| crystal | case | theory | remark | ¹⁷O C_Q [MHz] |
|---|---|---|---|---|
| a-InGaZnO4 (cooling rate 3 K/ps) | O atom (bonded to 1 In, 2 Ga and 1 Zn at 1.84 to 2.34 Å), quenched structure 7, no defects | LAK on r²SCAN geometries | such values missed their lab check; a learned potential made the glass | 4.07 |